DFT results

CdGeN2 [R-3m] by optPBE-vdW (remark: without LO-TO splitting) => ω_max(Γ) 855 cm^-1
IrPtNiGa [P4/nmm, no. 129] by MACE-MPA-0 (machine-learned potential) (remark: without LO-TO splitting) => ω_max(Γ) 218 cm^-1